Computed values

1. BaLa5Ga3 in P63/mcm: r²SCAN formation energy -0.32 eV/atom
2. In2Mg2Te5 in P6_3/mmc, NM calculation: r2SCAN+rVV10 formation energy -0.69 eV/atom
3. MoN4TiZn2 in P3m1: r²SCAN formation energy -0.66 eV/atom
4. Sc7N in P63/mmc: r²SCAN formation energy -0.54 eV/atom
5. epsilon-InSe in P-6m2: r2SCAN+rVV10 formation energy -0.65 eV/atom [observed: InSe (rhombohedral, R3m): formation enthalpy -118 kJ/mol (298 K)]
6. Mn2Sc2Se5 in P-1: r2SCAN+rVV10 formation energy -1.48 eV/atom
7. CsRb5Te3 in Pnma: HSEsol formation energy -1.12 eV/atom
8. AlTi2V in Fm-3m, NM calculation: r²SCAN formation energy -0.17 eV/atom
9. F7MnSc in Imma: r2SCAN+U formation energy -3.24 eV/atom
10. La2MoO6 in P-3c1: r²SCAN formation energy -3.05 eV/atom
11. Ru2SiSr in P2_1/m: r²SCAN formation energy -0.42 eV/atom
12. FeLi3O6 in P6_322: r2SCAN+U formation energy -1.15 eV/atom
13. Ni2O5W in P4mm: r2SCAN+U formation energy -1.51 eV/atom
14. Sc4Se5 in C2/m: r2SCAN+rVV10 formation energy -1.95 eV/atom
15. GeNb2V3 in R-3m: GGA-PBEsol formation energy -0.27 eV/atom
16. Bi2CaGe2 in P2_1/m: r²SCAN formation energy -0.29 eV/atom